Simulation summary

[HSE06 on r2SCAN+rVV10 geometries] a free-standing (001) film of 6 cation layers cut from tetragonal (P42/nmc) Hf0.5Zr0.5O2, indexed on a 3.6 × 3.6 × 5.2 Å cell, Hf and Zr in alternate planes, with 1 NH3 taken up on each face per 26 Å² cell (remark: not checked against measurements; the film left that phase as it relaxed, and what it became depends on the search; the bare film is only metastable): average adsorption energy E_ads per NH3 molecule, referenced to the clean slab (negative if favourable) = -1.437 eV
[LDA on r2SCAN+rVV10 geometries] isolated slab with 8 metal-atom layers built from bulk P42/nmc HfO2 in the (112) orientation, orientation given for a 3.6 × 3.6 × 5.2 Å bulk cell, each surface carrying 3 adsorbed HCl per 36 Å² (remark: not checked against measurements; the bare film is only metastable; it may have no barrier to the lower form; only metastable): average adsorption energy E_ads per HCl molecule, referenced to the clean slab (negative if favourable) = -1.921 eV
[r2SCAN on r2SCAN+rVV10 geometries] antipolar Pbca ZrO2 (100) slab in vacuum (6 cation layers), orientation given for a 10.1 × 5.3 × 5.1 Å bulk cell, each surface carrying 1 adsorbed HF per 27 Å² (remark: not checked against measurements; the bare film is only metastable): average adsorption energy E_ads per HF molecule, referenced to the clean slab (negative if favourable) = -2.307 eV